Ba0.5Sr0.5Sn0.5Ti0.5O3/BaTiO3 on SrZrO3(001)
functional: a dielectric-dependent hybrid+SOC
remark: this method failed a lab check: barrier for electrons
electron barrier from the first layer into the second: -1.32 eV

CaH2 (011) (Pnma) on Ca3WO6 (10-1) (P21/c)
functional: r²SCAN+rVV10 with HSE06 band edges
valence offset (film less substrate): 1.59 eV
conduction offset (film less substrate): 1.10 eV